DFT results

Formula	Space group	Functional	Result
Y2IrPdSi4	Amm2	r²SCAN	free-carrier plasma frequency 4.71 eV; root-mean-square Fermi velocity 6.80 ×10⁵ m/s; electrical resistivity times electron MFP 15.7 ×10⁻¹⁶ Ω m²; ω_p,min 2.70 eV; largest principal value of ω_p 5.58 eV; figure of merit ρλ along the optimal transport axis 11.6 ×10⁻¹⁶ Ω m²
tetragonal intermetallic ZrTiInAl	P4mm	r²SCAN	free-carrier plasma frequency 3.71 eV; root-mean-square Fermi velocity 3.63 ×10⁵ m/s; electrical resistivity times electron MFP 14.7 ×10⁻¹⁶ Ω m²; ω_p,min 2.31 eV; largest principal value of ω_p 4.24 eV; figure of merit ρλ along the optimal transport axis 11.2 ×10⁻¹⁶ Ω m²
monoclinic intermetallic Sc4IrPt5	C2/m	r²SCAN	free-carrier plasma frequency 4.00 eV; root-mean-square Fermi velocity 5.39 ×10⁵ m/s; electrical resistivity times electron MFP 17.6 ×10⁻¹⁶ Ω m²; ω_p,min 3.32 eV; largest principal value of ω_p 4.49 eV; figure of merit ρλ along the optimal transport axis 14.4 ×10⁻¹⁶ Ω m²
monoclinic Sc4CTe2Se	P2/m	r²SCAN	free-carrier plasma frequency 2.42 eV; root-mean-square Fermi velocity 3.45 ×10⁵ m/s; electrical resistivity times electron MFP 30.6 ×10⁻¹⁶ Ω m²; ω_p,min 1.72 eV; largest principal value of ω_p 2.81 eV; figure of merit ρλ along the optimal transport axis 24.2 ×10⁻¹⁶ Ω m²
orthorhombic cerium plutonium iodide (CePuI4)	Imma	r²SCAN+U	free-carrier plasma frequency 0.95 eV; root-mean-square Fermi velocity 1.62 ×10⁵ m/s; electrical resistivity times electron MFP 115 ×10⁻¹⁶ Ω m²; ω_p,min 0.88 eV; largest principal value of ω_p 1.04 eV; figure of merit ρλ along the optimal transport axis 92.4 ×10⁻¹⁶ Ω m²
monoclinic intermetallic V8Mo3	C2/m	r²SCAN	free-carrier plasma frequency 5.05 eV; root-mean-square Fermi velocity 3.40 ×10⁵ m/s; electrical resistivity times electron MFP 7.31 ×10⁻¹⁶ Ω m²; ω_p,min 4.82 eV; largest principal value of ω_p 5.32 eV; figure of merit ρλ along the optimal transport axis 6.76 ×10⁻¹⁶ Ω m²
tetragonal intermetallic Mg3CuGa12	P4/mmm	r²SCAN	free-carrier plasma frequency 8.62 eV; root-mean-square Fermi velocity 12.6 ×10⁵ m/s; electrical resistivity times electron MFP 8.75 ×10⁻¹⁶ Ω m²; ω_p,min 7.76 eV; largest principal value of ω_p 9.02 eV; figure of merit ρλ along the optimal transport axis 8.10 ×10⁻¹⁶ Ω m²
hexagonal intermetallic LaAg2Al	P6_3/mmc	r²SCAN	free-carrier plasma frequency 4.13 eV; root-mean-square Fermi velocity 3.74 ×10⁵ m/s; electrical resistivity times electron MFP 14.0 ×10⁻¹⁶ Ω m²; ω_p,min 2.33 eV; largest principal value of ω_p 4.79 eV; figure of merit ρλ along the optimal transport axis 11.1 ×10⁻¹⁶ Ω m²
CaRh4O8	R-3m	r²SCAN	free-carrier plasma frequency 1.45 eV; root-mean-square Fermi velocity 1.92 ×10⁵ m/s; electrical resistivity times electron MFP 48.2 ×10⁻¹⁶ Ω m²; ω_p,min 0.22 eV; largest principal value of ω_p 1.77 eV; figure of merit ρλ along the optimal transport axis 32.5 ×10⁻¹⁶ Ω m²
orthorhombic intermetallic YPd3Au4	Immm	r²SCAN	free-carrier plasma frequency 4.21 eV; root-mean-square Fermi velocity 5.83 ×10⁵ m/s; electrical resistivity times electron MFP 17.4 ×10⁻¹⁶ Ω m²; ω_p,min 3.41 eV; largest principal value of ω_p 4.81 eV; figure of merit ρλ along the optimal transport axis 13.9 ×10⁻¹⁶ Ω m²
cubic intermetallic YAgHgCd	F-43m	r²SCAN	free-carrier plasma frequency 5.23 eV; root-mean-square Fermi velocity 7.78 ×10⁵ m/s; electrical resistivity times electron MFP 14.6 ×10⁻¹⁶ Ω m²
CaY2Al9	R-3m	r²SCAN	free-carrier plasma frequency 3.50 eV; root-mean-square Fermi velocity 5.08 ×10⁵ m/s; electrical resistivity times electron MFP 21.6 ×10⁻¹⁶ Ω m²; ω_p,min 3.30 eV; largest principal value of ω_p 3.59 eV; figure of merit ρλ along the optimal transport axis 20.3 ×10⁻¹⁶ Ω m²
VMo2Rh9	P4/mmm	r²SCAN	free-carrier plasma frequency 5.30 eV; root-mean-square Fermi velocity 4.78 ×10⁵ m/s; electrical resistivity times electron MFP 9.02 ×10⁻¹⁶ Ω m²; ω_p,min 4.97 eV; largest principal value of ω_p 5.46 eV; figure of merit ρλ along the optimal transport axis 8.62 ×10⁻¹⁶ Ω m²
orthorhombic intermetallic BaRhPt	Imma	r²SCAN	free-carrier plasma frequency 3.95 eV; root-mean-square Fermi velocity 5.04 ×10⁵ m/s; electrical resistivity times electron MFP 16.8 ×10⁻¹⁶ Ω m²; ω_p,min 3.80 eV; largest principal value of ω_p 4.22 eV; figure of merit ρλ along the optimal transport axis 15.4 ×10⁻¹⁶ Ω m²
tetragonal intermetallic Ta2NbIn	P4/mmm	r²SCAN	free-carrier plasma frequency 3.76 eV; root-mean-square Fermi velocity 4.59 ×10⁵ m/s; electrical resistivity times electron MFP 17.1 ×10⁻¹⁶ Ω m²; ω_p,min 3.03 eV; largest principal value of ω_p 4.07 eV; figure of merit ρλ along the optimal transport axis 14.6 ×10⁻¹⁶ Ω m²
orthorhombic intermetallic La3Pt4Sn4	Immm	r²SCAN	free-carrier plasma frequency 3.46 eV; root-mean-square Fermi velocity 4.47 ×10⁵ m/s; electrical resistivity times electron MFP 19.3 ×10⁻¹⁶ Ω m²; ω_p,min 2.59 eV; largest principal value of ω_p 4.02 eV; figure of merit ρλ along the optimal transport axis 13.4 ×10⁻¹⁶ Ω m²
tetragonal barium manganese silicide (BaMnSi)	P4/nmm	r²SCAN+rVV10	free-carrier plasma frequency 0.89 eV; root-mean-square Fermi velocity 2.20 ×10⁵ m/s; electrical resistivity times electron MFP 155 ×10⁻¹⁶ Ω m²; ω_p,min 0.29 eV; largest principal value of ω_p 1.07 eV; figure of merit ρλ along the optimal transport axis 110 ×10⁻¹⁶ Ω m²
orthorhombic barium silver selenide (BaAg5Se4)	Immm	r²SCAN+rVV10	free-carrier plasma frequency 2.33 eV; root-mean-square Fermi velocity 3.53 ×10⁵ m/s; electrical resistivity times electron MFP 35.0 ×10⁻¹⁶ Ω m²; ω_p,min 0.62 eV; largest principal value of ω_p 3.01 eV; figure of merit ρλ along the optimal transport axis 22.5 ×10⁻¹⁶ Ω m²
Mg6PdGa3	P21/m	r²SCAN	free-carrier plasma frequency 4.23 eV; root-mean-square Fermi velocity 6.86 ×10⁵ m/s; electrical resistivity times electron MFP 20.3 ×10⁻¹⁶ Ω m²; ω_p,min 3.89 eV; largest principal value of ω_p 4.50 eV; figure of merit ρλ along the optimal transport axis 17.4 ×10⁻¹⁶ Ω m²
cubic intermetallic NbMn4In	F-43m	r²SCAN	free-carrier plasma frequency 2.27 eV; root-mean-square Fermi velocity 1.79 ×10⁵ m/s; electrical resistivity times electron MFP 18.8 ×10⁻¹⁶ Ω m²
orthorhombic intermetallic Sc6Ru5Au	Immm	r²SCAN	free-carrier plasma frequency 5.58 eV; root-mean-square Fermi velocity 6.21 ×10⁵ m/s; electrical resistivity times electron MFP 10.4 ×10⁻¹⁶ Ω m²; ω_p,min 5.44 eV; largest principal value of ω_p 5.81 eV; figure of merit ρλ along the optimal transport axis 9.73 ×10⁻¹⁶ Ω m²
orthorhombic intermetallic ZrNiAl	Pnma	r²SCAN	free-carrier plasma frequency 3.40 eV; root-mean-square Fermi velocity 3.26 ×10⁵ m/s; electrical resistivity times electron MFP 14.8 ×10⁻¹⁶ Ω m²; ω_p,min 2.58 eV; largest principal value of ω_p 4.55 eV; figure of merit ρλ along the optimal transport axis 8.59 ×10⁻¹⁶ Ω m²
monoclinic thallium manganese neptunium telluride (Tl2MnNpTe4)	P2/m	r²SCAN+rVV10	free-carrier plasma frequency 0.58 eV; root-mean-square Fermi velocity 1.73 ×10⁵ m/s; electrical resistivity times electron MFP 293 ×10⁻¹⁶ Ω m²; ω_p,min 0.50 eV; largest principal value of ω_p 0.64 eV; figure of merit ρλ along the optimal transport axis 251 ×10⁻¹⁶ Ω m²
SrScPt2Cu	I-4m2	r²SCAN	free-carrier plasma frequency 3.27 eV; root-mean-square Fermi velocity 3.91 ×10⁵ m/s; electrical resistivity times electron MFP 20.5 ×10⁻¹⁶ Ω m²; ω_p,min 3.18 eV; largest principal value of ω_p 3.44 eV; figure of merit ρλ along the optimal transport axis 16.6 ×10⁻¹⁶ Ω m²
tetragonal intermetallic BaZn2Al6	P4/mmm	r²SCAN	free-carrier plasma frequency 6.97 eV; root-mean-square Fermi velocity 10.8 ×10⁵ m/s; electrical resistivity times electron MFP 12.0 ×10⁻¹⁶ Ω m²; ω_p,min 3.74 eV; largest principal value of ω_p 8.12 eV; figure of merit ρλ along the optimal transport axis 9.27 ×10⁻¹⁶ Ω m²
hexagonal Ti6Ge2As	P-62m	r²SCAN	free-carrier plasma frequency 2.22 eV; root-mean-square Fermi velocity 2.98 ×10⁵ m/s; electrical resistivity times electron MFP 30.9 ×10⁻¹⁶ Ω m²; ω_p,min 1.60 eV; largest principal value of ω_p 3.10 eV; figure of merit ρλ along the optimal transport axis 15.8 ×10⁻¹⁶ Ω m²
rhombohedral lithium americium arsenide (Li4AmAs2)	R-3m	r²SCAN	free-carrier plasma frequency 1.49 eV; root-mean-square Fermi velocity 3.17 ×10⁵ m/s; electrical resistivity times electron MFP 75.4 ×10⁻¹⁶ Ω m²; ω_p,min 1.29 eV; largest principal value of ω_p 1.58 eV; figure of merit ρλ along the optimal transport axis 64.1 ×10⁻¹⁶ Ω m²
orthorhombic scandium bismuth selenide (Sc4BiSe2)	Cmcm	r²SCAN	free-carrier plasma frequency 2.02 eV; root-mean-square Fermi velocity 2.54 ×10⁵ m/s; electrical resistivity times electron MFP 32.8 ×10⁻¹⁶ Ω m²; ω_p,min 1.58 eV; largest principal value of ω_p 2.23 eV; figure of merit ρλ along the optimal transport axis 26.7 ×10⁻¹⁶ Ω m²
rhombohedral intermetallic Mg16ZrAl12	R3m	r²SCAN	free-carrier plasma frequency 3.31 eV; root-mean-square Fermi velocity 4.73 ×10⁵ m/s; electrical resistivity times electron MFP 23.9 ×10⁻¹⁶ Ω m²; ω_p,min 3.17 eV; largest principal value of ω_p 3.38 eV; figure of merit ρλ along the optimal transport axis 22.6 ×10⁻¹⁶ Ω m²
tetragonal intermetallic U2Co2In	P4/mbm	r²SCAN	free-carrier plasma frequency 3.06 eV; root-mean-square Fermi velocity 2.41 ×10⁵ m/s; electrical resistivity times electron MFP 15.0 ×10⁻¹⁶ Ω m²; ω_p,min 2.94 eV; largest principal value of ω_p 3.28 eV; figure of merit ρλ along the optimal transport axis 12.7 ×10⁻¹⁶ Ω m²
tetragonal intermetallic WRu5Ga4	P4/mmm	r²SCAN	free-carrier plasma frequency 5.48 eV; root-mean-square Fermi velocity 4.50 ×10⁵ m/s; electrical resistivity times electron MFP 9.05 ×10⁻¹⁶ Ω m²; ω_p,min 3.12 eV; largest principal value of ω_p 6.34 eV; figure of merit ρλ along the optimal transport axis 6.78 ×10⁻¹⁶ Ω m²
monoclinic mercury gallium iodide (Hg3Ga2I2)	P2/m	r²SCAN+rVV10	free-carrier plasma frequency 3.11 eV; root-mean-square Fermi velocity 7.54 ×10⁵ m/s; electrical resistivity times electron MFP 40.6 ×10⁻¹⁶ Ω m²; ω_p,min 1.48 eV; largest principal value of ω_p 4.80 eV; figure of merit ρλ along the optimal transport axis 18.0 ×10⁻¹⁶ Ω m²